Calculated properties

Formula, Functional, Remark, Activation energy for adatom hopping along the easiest direction [eV], "Ed (hopping, second easiest direction) [eV]", Ea for exchange with a surface atom [eV]
adsorbed Al monomer on Cu(110) stretched biaxially by 1.5%, r²SCAN+rVV10, not checked against measurements, 0.197, 1.133, 0.222